Calculated properties

crystal, space group, case, theory, remark, result
amorphous SiOCN with 11% H (modelled as Si40O40N18C10H14), -, "reaction Si-C + H2 → Si-H + H-C of one molecule with one Si-C bond, at one 1.98 Å bond picked for a low product, with the attacked Si bonded to 3 O and 1 C, and the leaving C to 2 H and 2 Si at angles of 101°, 102° and 140° to the bond", r2SCAN+rVV10, the glass is a bond-switching model, "computed E_g(Γ) before the molecule arrives 4.68 eV; computed Γ-point electronic gap of the cell in the initial state (molecule in place, not yet reacted) 4.71 eV; computed supercell bandgap at the Γ point in the transition state 4.43 eV; computed zone-centre energy gap of the cell at the product geometry 4.80 eV"
NiAl, Pm-3m, "(2 -1 1) surface, unreconstructed, vicinal to Al-ended (100), lowest-energy edge termination in PBEsol at midway chemical potentials, whose least coordinated atom is Al with 6 neighbours, stoichiometric", r2SCAN+rVV10 on rescaled PBEsol geometries, not checked against measurements, E_surf (chemical potentials midway between the pure elements' limits) 2.3 J/m2
bixbyite In2O3, -, "P atom occupying an O lattice site, charge +5, P relaxed off the site, like an interstitial beside a vacancy", DFT (r2SCAN), -, distance of the phosphorus atom from its nominal lattice position 1.54 Å
reaction Ru(PhEt)* + O* → Ru(cyclo[C(CHCH3)CHCHCHCHCH])* + OH* on Ru(10-11), -, PhEt: ethylbenzene, RPBE//rev-vdW-DF2, "the barrier may be too low, as DFT didn't follow the whole path", reaction barrier referenced to the separately adsorbed reactants 1.24 eV
beta-Ga2O3, C2/m, "N atom occupying an O lattice site, threefold (two tetrahedral Ga neighbors) O site, charge +1, N relaxed off the site", DFT (PBEsol), -, on-site spring constant k_min of nitrogen in the most compliant direction 18.4 eV/Å²; on-site IFC of N (intermediate axis) 20.3 eV/Å²; on-site spring constant k_max of nitrogen in the direction of greatest stiffness 20.5 eV/Å²
Sn solute at the Σ9 (114)[1-10] STGB in bcc Mo, -, "substituting for Mo, 4.75 solute atoms per nm²", DFT (r2SCAN), -, shortest tin-molybdenum distance 2.76 Å; q_Bader(Sn solute) 0.01 e; change in grain boundary normal expansion with respect to the clean boundary 0.20 Å
amorphous oxide with a metal composition of In:Ga:Zn = 2:1:1, -, "O atom (bonded to 2 In and 2 Zn; 3.47 Å from the defect) at an O vacancy holding one H (charge +1; as H on metal; the missing O was bonded to 2 Ga and 1 Zn; nearest metals Ga at 1.9 Å, Zn at 1.9 Å, Ga at 2.4 Å, Ga at 2.4 Å and Ga at 3.4 Å)", DFT (r2SCAN), "not checked against measurements; a learned potential made the glass; without the cell's charged background, about 0.2 eV higher per unit of positive charge; with the core hole its sign may differ", initial-state ΔBE(O 1s) vs. the O mean in the defect-free film 0.28 eV; initial-state ΔBE(O 1s) vs. the same atom without the defect 0.06 eV
first transition state in the aqueous cleavage of the Si-O bond of Si(OH)3-OH by H2SO4, -, "3 further explicit waters, etchant at 1 mol/L, its parts already together, associative path; at this point: Si-O forms and 2 H transfers", B3LYP-D4/C-PCM, -, silicon–oxygen separation along the bond to the leaving group 1.640 Å; absolute value of the imaginary frequency 186 cm^-1; Si···O distance for the bond being formed 2.228 Å; angle of the bond being formed to the leaving-group bond 88 deg
amorphous In-Ga-O (In:Ga = 1:5) containing one interstitial H2 molecule, -, "Fermi level at the conduction band minimum, against H2 gas", hybrid DFT (HSE06), a learned potential made the glass; not checked against measurements, "SD of ΔE_f over void-adjacent sites (q = 0, no H2 dissociation) 0.07 eV"
amorphous Si3N4 with surface densities of 4.3 NH2 and 4.3 NH per nm², -, "reaction [C5H7O2]* + HfCp(OMe)3 → OMe* + [C5H7O2]Hf(C5H5)(OMe)2 (HfCp(OMe)3 = (cyclopentadienyl)trimethoxohafnium) at a full inhibitor layer of acetylacetone (enol) (bound by Hacac + NH2* → C5H7O2* + NH3; 3.4 per nm²), less one molecule per cell,, 1.16 nm² cell", HSE06-D3(BJ)//r2SCAN+rVV10, not checked against measurements; its edge-sharing tetrahedra may be unusually reactive; one patch of a glass that a learned potential made; the slab has a lower form, energy of the adsorbed products relative to the separated reactants -1.63 eV; reaction energy between isolated reactants and isolated products -0.41 eV
a-InGaO (In:Ga = 1:1), -, "Ga atom (bonded to 4 O at 1.84 to 1.85 Å), defect-free, quenched sample 3", HSE06 on r2SCAN geometries, such values missed their lab check; a learned potential made the glass, ⁷¹Ga quadrupole coupling constant (C_Q) -12.7 MHz
gas-phase ion-pair formation e⁻ + BCl3(OMe2) → BCl3⁻ + Me2O⁺ + e⁻, -, -, PBE0-D3(BJ)//ωB97X-D3(BJ), not checked against measurements, minimum energy thermochemically required for the reaction at 0 K 9.48 eV